Calculated properties

[DFT-PBEsol] ordered MnS0.8Se0.2 (R3m, No. 160): density = 3.745 g/cm³, mean distance to the nearest neighbour = 2.387 Å, lattice constant a = 3.920 Å, lattice constant c = 48.17 Å, mean distance from the Mn site to its 4 nearest neighbours = 2.405 Å
[DFT (LDA)] Ge2Si (C2/m, No. 12), at 2 GPa: lowest optical phonon at the zone centre (negative if imaginary) = 88.16 cm⁻¹